compound; space group; system; functional; remark; longitudinal speed of sound in a polycrystal [km/s]; transverse speed of sound in a polycrystal [km/s]; elastic Debye temperature [K]
Fe3Sn; Pm-3m; on the lattice of Fe3Ga; CHGNet 0.3.0 (machine-learned potential); -; 4.941; 2.233; 327.5
cubic FeTiSr2O6; Fm-3m; using the Sr2RuFeO6 cell parameters; DFT-PBEsol; doubtful; 7.325; 4.336; 632.1